First-principles data

r²SCAN + one-dimensional multiphonon theory with HSE06 coupling predicts that Ga on Si's site next to a vacancy of Si in 4H-SiC (P63mc) (on the hexagonal site of Si and the hexagonal site of Si, net spin 2 μB at charge -1 and 3 μB at charge -2) (remark: the same atoms are lower as another defect; the spin is unsure; may be a broken-symmetry spin state; the pair isn't bound at some charges; other routes probably dominate; such values missed their lab check badly, and real capture can be far faster) has a direct multiphonon capture cross-section at 300 K (hole capture at charge -2) of 3.2e-20 cm².